First-principles data

When a neutral Sn vacancy in 1T-SnSe2 (P-3m1) (Sn-rich) is calculated with r²SCAN+rVV10 (remark: ends as Se on Sn's site beside a vacancy of Se), the change in total magnetic moment is 0.0 Bohr magnetons.

When cubic CsNi2F6 (Fd-3m) is calculated with r2SCAN meta-GGA, the cell volume per atom is 14 Å³ per atom.

We ran r²SCAN+rVV10 on the (100) facet of monoclinic SiSe2 (P21/c) (terminated by Se over Se and Si) and found that its outward relaxation of surface Se atoms relative to the slab center is 0.03 Å.

We ran r2SCAN meta-GGA on the (100) surface of CaZrGeO5 (P-1) (ending in Ca over O, from the bulk band edges) and found that its ionisation energy is 4.7 eV.

When Cl on O's site in Na2HgO2 (I4/mmm) is calculated with r²SCAN with HSE06 band edges, the (+/0) thermodynamic transition level above the valence band edge is 1.89 eV, the donor ionization energy (+/0) is 1.07 eV, the acceptor ionization energy (0/-) is 2.41 eV and the (0/-) thermodynamic transition level below the conduction band edge is 0.54 eV.

When Mo on Sc's site in CsScMo2O8 (P-3m1) (in the growth that favours it most) is calculated with r²SCAN with HSE06 band edges (remark: further charges may be stable), the ΔHf (EF = E_VBM + Eg/2) is -0.12 eV.

When nitrogen substituting for selenium (NSe) in rhombohedral BiSiSe3 (R-3) is calculated with HSE06 hybrid DFT, the acceptor ionization energy (0/-) is 0.02 eV and the (0/-) thermodynamic transition level below the conduction band edge is 1.28 eV.

When potassium on the strontium site (KSr) in tetragonal K2SrP4O12 (I-4) is calculated with r²SCAN with HSE06 band edges (remark: further charges may be stable), the emission FWHM at room temperature for electron capture in charge state 0 is 0.88 eV.

We ran HSE06 hybrid DFT on Ir on Ta's site in B-Ta2O5 (C2/c) and found that its acceptor ionization energy (0/-) is 2.14 eV, its (0/-) thermodynamic transition level below the conduction band edge is 2.57 eV, its (-/2-) thermodynamic transition level above the valence band edge is 2.63 eV and its (-/2-) thermodynamic transition level below the conduction band edge is 2.08 eV.

We ran r2SCAN meta-GGA on the (111) facet of B2 PdBe (Pm-3m) (terminated by Be over Pd and, on the other side, terminated by Pd over Be) and found that its average surface energy is 2.10 J m-2 and its azimuthally averaged mean surface stress (tensile > 0) is 1.7 N/m.

When fluorine substituting for oxygen (FO) in perovskite LaRhO3 (Wyckoff 8d, x = 0.2, y = 0.55, z = 0.7) is calculated with r²SCAN with HSE06 band edges (remark: further charges may be stable), the (+/0) thermodynamic transition level above the valence band edge is 1.58 eV and the donor ionization energy (+/0) is 0.56 eV.

We ran r2SCAN meta-GGA on a neutral P vacancy in SrTi(PO4)2 (C2/c) (P-rich) and found that its unrelaxed formation energy E_f is 16.64 eV and its change in total magnetic moment is 1 Bohr magnetons.